First-principles data

We ran r²SCAN on NiZnSn intermetallic (#129) and found that its colour CIELAB (L*) is 75, its colour CIELAB (a*) is 4, its colour CIELAB (b*) is 2 and its colour CIELAB (C*) is 5.

We ran r²SCAN on the scandium germanide Sc3Ge5 (#43) and found that its colour CIELAB (L*) is 79, its colour CIELAB (a*) is 0.00, its colour CIELAB (b*) is 1 and its colour CIELAB (C*) is 1.

When the calcium cobalt iridium boride CaCoIrB2 (#119) is calculated with r²SCAN, the colour CIELAB (L*) is 68, the colour CIELAB (a*) is 1, the colour CIELAB (b*) is 11 and the colour CIELAB (C*) is 11.

When ordered Mg0.5Zn0.5Cu2In (#123) is calculated with r²SCAN, the colour CIELAB (L*) is 85, the colour CIELAB (a*) is -1, the colour CIELAB (b*) is -2 and the colour CIELAB (C*) is 2.

We ran r2SCAN+U on SrNiO3 (Pm-3m) and found that its colour CIELAB (L*) is 64, its colour CIELAB (a*) is 11, its colour CIELAB (b*) is 7 and its colour CIELAB (C*) is 13.

We ran r²SCAN on Ti3W intermetallic (#11) and found that its colour CIELAB (L*) is 77, its colour CIELAB (a*) is 1, its colour CIELAB (b*) is 2 and its colour CIELAB (C*) is 2.

We ran r2SCAN+rVV10 on CuBrCl3 (#2) and found that its colour CIELAB (L*) is 48, its colour CIELAB (a*) is 16, its colour CIELAB (b*) is -15 and its colour CIELAB (C*) is 22.

When BaNiGe (Pnma) is calculated with r²SCAN, the colour CIELAB (L*) is 71, the colour CIELAB (a*) is 0.00, the colour CIELAB (b*) is 7 and the colour CIELAB (C*) is 7.

We ran r²SCAN on ScZnAl intermetallic (#194) and found that its colour CIELAB (L*) is 74, its colour CIELAB (a*) is 2, its colour CIELAB (b*) is 9 and its colour CIELAB (C*) is 9.

We ran r²SCAN on SrCoGa6 intermetallic (#123) and found that its colour CIELAB (L*) is 78, its colour CIELAB (a*) is 0.00, its colour CIELAB (b*) is -2 and its colour CIELAB (C*) is 2.

When BaLaAg10 intermetallic (#47) is calculated with r²SCAN, the colour CIELAB (L*) is 86, the colour CIELAB (a*) is -1, the colour CIELAB (b*) is 9 and the colour CIELAB (C*) is 9.

We ran r²SCAN on RhPt3Al2 (Pmc21) and found that its colour CIELAB (L*) is 81, its colour CIELAB (a*) is 0.00, its colour CIELAB (b*) is 4 and its colour CIELAB (C*) is 4.

We ran r²SCAN on Ta7Ir6 (R-3m) and found that its colour CIELAB (L*) is 79, its colour CIELAB (a*) is 0.00, its colour CIELAB (b*) is 1 and its colour CIELAB (C*) is 1.

We ran r²SCAN on SrCa2 (P-3m1) and found that its colour CIELAB (L*) is 90, its colour CIELAB (a*) is -3, its colour CIELAB (b*) is 9 and its colour CIELAB (C*) is 10.

We ran r²SCAN on Sc4MgCu5 (P4/mmm) and found that its colour CIELAB (L*) is 74, its colour CIELAB (a*) is 0.00, its colour CIELAB (b*) is 14 and its colour CIELAB (C*) is 14.

When the rhodium ruthenium oxide RhRuO4 (#65) is calculated with r²SCAN, the colour CIELAB (L*) is 61, the colour CIELAB (a*) is 13, the colour CIELAB (b*) is -5 and the colour CIELAB (C*) is 14.

When the calcium hafnium phosphide CaHf2P3 (#164) is calculated with r²SCAN, the colour CIELAB (L*) is 62, the colour CIELAB (a*) is -3, the colour CIELAB (b*) is -10 and the colour CIELAB (C*) is 10.

We ran r²SCAN on Fe2Sc3B2N3 (I4/mmm) and found that its colour CIELAB (L*) is 71, its colour CIELAB (a*) is -4, its colour CIELAB (b*) is 0.00 and its colour CIELAB (C*) is 4.

We ran r²SCAN on the strontium gold silicide Sr2AuSi3 (#69) and found that its colour CIELAB (L*) is 70, its colour CIELAB (a*) is -2, its colour CIELAB (b*) is -3 and its colour CIELAB (C*) is 4.

We ran r²SCAN on the iridium platinum antimonide IrPt3Sb8 (#148) and found that its colour CIELAB (L*) is 79, its colour CIELAB (a*) is -2, its colour CIELAB (b*) is -2 and its colour CIELAB (C*) is 2.

When Y5RuIr2 intermetallic (#55) is calculated with r²SCAN, the colour CIELAB (L*) is 77, the colour CIELAB (a*) is 0.00, the colour CIELAB (b*) is -2 and the colour CIELAB (C*) is 2.

We ran r2SCAN+rVV10 on the strontium platinum antimonide SrPtSb (#194) and found that its colour CIELAB (L*) is 73, its colour CIELAB (a*) is 11, its colour CIELAB (b*) is 10 and its colour CIELAB (C*) is 15.

We ran r²SCAN on the titanium indium carbide Ti6In2C (#225) and found that its colour CIELAB (L*) is 77, its colour CIELAB (a*) is 3, its colour CIELAB (b*) is 1 and its colour CIELAB (C*) is 3.

We ran r²SCAN on Nb8C3N2 (#12) and found that its colour CIELAB (L*) is 77, its colour CIELAB (a*) is -1, its colour CIELAB (b*) is 1 and its colour CIELAB (C*) is 2.